Computed values

| formula | symmetry | case | functional | result |
|---|---|---|---|---|
| Mg$_4$Cd$_3$O$_7$ | I4/mmm | - | DFT-r2SCAN | frequency of the lowest Γ-point optical mode (negative values denote imaginary frequencies) 66.02 cm-1; κ$_l$,avg (300 K) 4.976 W/m·K; phonon thermal conductivity κ$_{ph}$ in the plane normal to c at 300 K 5.680 W/m·K; directionally averaged lattice thermal conductivity at 300 K without isotope scattering 5.016 W/m·K |
| GaAl$_2$N$_3$ | I4/mmm | -2.4% biaxial strain in the (001) plane | DFT-r2SCAN | perpendicular strain ε$_⊥$ along the (001) normal 2.229 % |